Pb2ZrSnO6 (space group Pmm2) | HSE06 | theoretical min. direct gap: 3.458 eV
C15 LaPt2 (space group Fd-3m) | PET-MAD-S 1.6 (machine-learned potential) | heat of formation: -1.14 eV atom⁻¹